1. h-BN strained by (+1, 0)% with C replacing B at (0,1) and (1,2) and N at (0,1) and (1,2), O replacing N at (-1,1) and Be replacing B at (-1,1): r2SCAN Berry phase and orbital centroids excited-to-ground-state difference in static dipole moment (Δμ) 4.77 D